First-principles data

Formula, Space group, System, Method, Result
NSr2, R-3m, "(11-20) slab, 5.7-Å-thick slab", r²SCAN, N(E) within ~0.2 eV of EF 0.588 states/eV per atom
CoCrFeZn, F-43m, -, LDA, N(E) within ~0.2 eV of EF 1.502 states/eV per atom; avg. Fermi velocity vF 1.063 10⁵ m/s; spin polarization near EF 33.44 %; largest on-site spin moment 2.536 Bohr magnetons
MoSe4Ta, C2/m, "2D sheet, 2-layer", PBE+D3(BJ), N(E) within ~0.2 eV of EF 0.598 states/eV per atom
CoCu, P-3m1, "(10-10) surface, 4.3 Å film", GGA-PBE, N(E) within ~0.2 eV of EF 0.830 states/eV per atom; spin polarization near EF -64.87 %; largest on-site spin moment 1.746 Bohr magnetons
Nb2PdS3Se3, Cm, -, r2SCAN+D3(BJ), N(E) within ~0.2 eV of EF 0.152 states/eV per atom
Au, Fm-3m, "(110) slab, 5.7-Å-thick slab", r²SCAN, N(E) within ~0.2 eV of EF 0.353 states/eV per atom
Al2NiTa, I-4m2, "(100) slab, 7.6-Å-thick slab", PW91, N(E) within ~0.2 eV of EF 0.829 states/eV per atom
MnS2, Pa-3, "(001) slab, 10.9-Å-thick slab", GGA-PBE, N(E) within ~0.2 eV of EF 0.657 states/eV per atom; spin polarization near EF -56.42 %; largest on-site spin moment 2.752 Bohr magnetons